We ran r2SCAN+rVV10 with HSE06 band edges on the orthorhombic ZrO$_2$(210)/monoclinic HfZrO$_4$(102) [ferroelectric hafnia (210)] heterointerface, lattice match 3 and found that its valence band offset of ZrO$_2$ with respect to HfZrO$_4$ is 0.0471 eV and its conduction band offset of ZrO$_2$ with respect to HfZrO$_4$ is -0.172 eV.